Calculated properties

interstitial H near the interface of GeO2 on Ge(110), 0.9 Å into the amorphous GeO2 from interface 2, bonded to 1 O at charge +1, bonded to 1 O at charge -1 | TASK (remark: one site in one model; a metastable level in HSE06; includes a wider rearrangement of the stack; the H stays a proton, with its electrons on the stack's own atoms; the same calculation in HSE06 missed its lab check) | (0/-1) charge transition level above the Ge VBM 0.09 eV